| Compound | Symmetry | System | Functional | Remark | Result |
|---|---|---|---|---|---|
| ordered GeSe0.25S0.75 | P-1, no. 2 | germanium-site sodium, an ordered alloy, on the 2i site with 3 S neighbours at a mean 2.44 Å, in the growth that favours it most, with chemical potentials relative to the elements of -2.17 eV for Na and 0 eV for Ge | r2SCAN+rVV10 with HSE06 band edges | not checked against measurements | formation energy in the -1 charge state with the Fermi level at the valence band maximum 1.03 eV; formation energy for EF in the middle of the band gap 0.22 eV |
| Al7BN8 | Cm, no. 8 | boron-site silver, an ordered alloy, in the growth that favours it most, with chemical potentials relative to the elements of 0 eV for Ag and -1.72 eV for B | r2SCAN with HSE06 band edges | the host itself is unstable; the chemical potentials are unsure; not converged with the cell's size; an unsure finite-size correction; not checked against measurements | formation energy in the -4 charge state with the Fermi level at the valence band maximum 17.61 eV |
| ordered Ga0.875Al0.125As | F-43m, no. 216 | aluminum-site lanthanum, an ordered alloy, in the growth that favours it most, with chemical potentials relative to the elements of -2.77 eV for La and -0.37 eV for Al | r2SCAN with HSE06 band edges | not converged with the cell's size; not checked against measurements | formation energy in the +2 charge state with the Fermi level at the valence band maximum 3.33 eV; formation energy in the 0 charge state with the Fermi level at the valence band maximum 2.97 eV; formation energy for EF in the middle of the band gap 2.97 eV |
| Si2CN4 | Aea2 | S on N's site, on the 8b site with 1 C neighbours at a mean 1.21 Å, with chemical potentials relative to the elements of 0 eV for S and 0 eV for N | r2SCAN with HSE06 band edges | the host itself is unstable; the chemical potentials are unsure; not converged with the cell's size; an unsure finite-size correction; not checked against measurements | formation energy in the -3 charge state with the Fermi level at the valence band maximum 16.79 eV |
| rock-salt PbSe | Fm-3m | interstitial Ta, in the growth that favours it most, with chemical potentials relative to the elements of -0.4 eV for Ta | r2SCAN+rVV10 with HSE06 band edges | a lower state may be missing; an unsure finite-size correction; not checked against measurements | formation energy in the +5 charge state with the Fermi level at the valence band maximum 0.22 eV; formation energy for EF in the middle of the band gap 2.02 eV |
| MgZn7Se8 | F-43m | Ta on Zn's site, an ordered alloy, on the 4b site with 4 Se neighbours at a mean 2.47 Å, in the growth that favours it most, with chemical potentials relative to the elements of -0.07 eV for Ta and -0.24 eV for Zn | r2SCAN with HSE06 band edges | not checked against measurements | formation energy in the +2 charge state with the Fermi level at the valence band maximum -0.21 eV; formation energy in the +1 charge state with the Fermi level at the valence band maximum 0.72 eV; formation energy for EF in the middle of the band gap 1.97 eV |